Within PET-OMAD-S (machine-learned potential), 1T-palladium diselenide (P3̄m1) (remark: doubtful: it relaxed to a cell whose proportions differ from the given one's by over 8%) is found to have a highest zone-center phonon frequency of the computed cell of 225.2 1/cm. Pb₅Sn₃Ir₄ (P4̄3m) was studied in r2SCAN, where its highest zone-center phonon frequency of the computed cell equals 150.7 1/cm and its enthalpy of mixing ΔH_mix from the Fm3̄m end members IrSn₂ and IrPb₂ equals 24.40 meV/atom. LaCN₂Cl (P2₁/m) was studied in r2SCAN, where its highest zone-center phonon frequency of the computed cell equals 2061 1/cm. Within r2SCAN, ZnCsSbBr₅Cl (P1) is found to have a highest zone-center phonon frequency of the computed cell of 218.9 1/cm and an enthalpy of mixing ΔH_mix from the P312 end members CsZnSbCl₆ and CsZnSbBr₆ of -0.705 meV/atom.